Compound; Space group; Case; Method; Result
ZrCo2P2; P-3m1; at 1.5 GPa; r2SCAN; minimum optical phonon frequency ω_min at the Γ point (imaginary modes negative) 174.3 cm-1
Cd3ZnSeTe3; No. 8; -; MACE-MPA-0 (machine-learned potential); minimum optical phonon frequency ω_min at the Γ point (imaginary modes negative) 29.23 cm-1
zinc oxide; No. 156; -; HSE06; minimum optical phonon frequency ω_min at the Γ point (imaginary modes negative) 32.60 cm-1
silicon diselenide; No. 122; -; PBEsol; "minimum optical phonon frequency ω_min at the Γ point (imaginary modes negative) 64.65 cm-1; orientation-averaged phonon thermal conductivity at 300 K 4.794 W/mK; lattice thermal conductivity κ_⊥ (normal to c) at 300 K 4.479 W/mK; lattice contribution to the c-axis thermal conductivity at 300 K 5.423 W/mK; lattice thermal conductivity (κ_xx + κ_yy + κ_zz)/3 at 300 K with one isotope per element 4.995 W/mK"
hexagonal molybdenum phosphide; -; -; LDA; minimum optical phonon frequency ω_min at the Γ point (imaginary modes negative) 418.4 cm-1
Hg2Zn2SSe3; No. 160; -; r2SCAN; minimum optical phonon frequency ω_min at the Γ point (imaginary modes negative) 15.85 cm-1
Ca4ZnO5 (calcium zinc oxide); No. 79; +3.6% shear, axes [001] and [110]; MACE-MPA-0+D3(BJ) (machine-learned potential); minimum optical phonon frequency ω_min at the Γ point (imaginary modes negative) 115.0 cm-1
intermetallic LuCu4In; No. 216; -; SevenNet-0 (machine-learned potential); minimum optical phonon frequency ω_min at the Γ point (imaginary modes negative) 94.28 cm-1
BaCo2Sb2 (barium cobalt antimonide); No. 139; in the BaRh2Sb2 lattice; r2SCAN; minimum optical phonon frequency ω_min at the Γ point (imaginary modes negative) 62.63 cm-1
Fe3PbSi2; P-6m2; -; HSE06; minimum optical phonon frequency ω_min at the Γ point (imaginary modes negative) 103.2 cm-1
intermetallic Pd2Cu2InSn; No. 107; +1.6% biaxial strain in (110), no Poisson relaxation; r2SCAN; minimum optical phonon frequency ω_min at the Γ point (imaginary modes negative) 66.94 cm-1
Cd3SnSe4 (cadmium tin selenide); No. 121; uniaxially strained by +2% along [100]; HSE06; minimum optical phonon frequency ω_min at the Γ point (imaginary modes negative) 38.89 cm-1
intermetallic CaTi2Pt2; No. 139; in the CaZr2Pt2 lattice; PBEsol; minimum optical phonon frequency ω_min at the Γ point (imaginary modes negative) 92.88 cm-1
KCl2; I4/mmm; -; HSE06; minimum optical phonon frequency ω_min at the Γ point (imaginary modes negative) 34.20 cm-1
phosphonium bromide; No. 129; -; rVV10; minimum optical phonon frequency ω_min at the Γ point (imaginary modes negative) 60.33 cm-1
intermetallic Nb5Pt; No. 65; -; r2SCAN; minimum optical phonon frequency ω_min at the Γ point (imaginary modes negative) 90.39 cm-1